Computed values

rVV10 gives SnGeTe2 (Pmn21, No. 31) a length of lattice vector a of 4.401 Å, a b of 12.25 Å and a cell length c of 4.742 Å.
rVV10 predicts that graphite (carbon) (P63/mmc, No. 194) has a length of lattice vector a of 2.470 Å and a cell length c of 6.764 Å. Experimentally, it has a = 2.46, c = 6.69 Å (graphite, 293 K).
r2SCAN gives Hf6C5 (C2/m, No. 12) a length of lattice vector a of 5.691 Å, a b of 9.837 Å and a cell length c of 5.691 Å.
PBEsol gives AlInGa4As6 (Cm, No. 8) a length of lattice vector a of 7.019 Å, a b of 12.16 Å and a cell length c of 7.019 Å.
LDA predicts that MnCoPt3Ni3 (P-4m2, No. 115) has a length of lattice vector a of 3.621 Å and a cell length c of 7.366 Å.
PBE predicts that Ta3CN2 (Amm2, No. 38) has a length of lattice vector a of 2.937 Å, a b of 9.229 Å, a cell length c of 5.219 Å, a crystallographic density D_x of 13.68 g cm⁻³, a nearest-neighbor distance averaged over all atoms of 2.103 Å and an average distance d_avg from Ta to the 3 nearest atoms of 2.148 Å.
PBEsol predicts that a B-for-C substitution in HfZr2CN2 (P-3m1, No. 164) (site fraction 1/4) has a length of lattice vector a of 3.250 Å, a cell length c of 7.943 Å, an average distance from the dopant site to its 6 nearest neighbors of 2.311 Å and a ΔV_atom/V_atom of 0.986 %.
r2SCAN predicts that ScGaN2 (Imma, No. 74) has a length of lattice vector a of 6.237 Å, a b of 8.729 Å and a cell length c of 6.184 Å.
PBE gives F substituting for C (site 1 of 2) in W2C (P-31m) (1 in 9) a length of lattice vector a of 5.337 Å, a cell length c of 4.716 Å, an average distance from the dopant site to its 6 nearest neighbors of 2.283 Å and a ΔV_atom/V_atom of 2.089 %.
PBEsol gives a Zn-for-Mg substitution in spinel MgRh2O4 (site fraction 1/4) a length of lattice vector a of 8.554 Å, an average distance from the dopant site to its 4 nearest neighbors of 2.001 Å and a ΔV_atom/V_atom of -0.311 %.
PBEsol predicts that cobalt aluminide (P-6m2, No. 187) has a length of lattice vector a of 2.704 Å, a cell length c of 3.755 Å, a crystallographic density D_x of 5.999 g cm⁻³, a nearest-neighbor distance averaged over all atoms of 2.442 Å and a minimum nearest-neighbour distance of 2.442 Å. Measurements on CoAl (B2, Pm-3m) find a density of 6.14 g/cm³ (from lattice parameters).
PBE gives F substituting for O (site 2 of 4) in Ba2SrZr2SnO9 (Cmmm) (1 in 18) a length of lattice vector a of 6.011 Å, a b of 17.99 Å, a cell length c of 4.208 Å, an average distance from the dopant site to its 2 nearest neighbors of 2.335 Å and a ΔV_atom/V_atom of 3.176 %.
PBE+D3(BJ) predicts that NbSnS2Se2 (P2/m, No. 10) has a length of lattice vector a of 5.781 Å, a b of 3.581 Å, a cell length c of 6.535 Å, a crystallographic density D_x of 5.324 g cm⁻³, a lattice angle β of the conventional cell of 90.31 ° and a mean interlayer spacing ⟨d⟩ of 5.781 Å.
r2SCAN predicts that ThGaSi (I-4m2, No. 119) has a length of lattice vector a of 4.230 Å and a cell length c of 14.35 Å.
LDA predicts that a Ga-for-Al substitution in InAlN2 (P3m1, No. 156) (site fraction 1/9) has a length of lattice vector a of 3.288 Å, a cell length c of 5.417 Å, an average distance from the dopant site to its 4 nearest neighbors of 1.991 Å and a ΔV_atom/V_atom of 0.391 %.
r2SCAN gives TaWMoN3 (R3, No. 146) a length of lattice vector a of 5.017 Å and a cell length c of 8.587 Å.